Simulation summary

## Fr2RbBiH3F3 in Fmm2
r2SCAN results
remark: doubtful: the cell and its end members may not have kept one structure
formation energy referenced to the Fm-3m phases of Fr2RbBiF6 and Fr2RbBiH6: 7.742 meV/atom

## Fr2RbBiH2F4 in I4/mmm
N12 results
remark: doubtful: the cell and its end members may not have kept one structure
formation energy referenced to the Fm-3m phases of Fr2RbBiF6 and Fr2RbBiH6: 30.29 meV/atom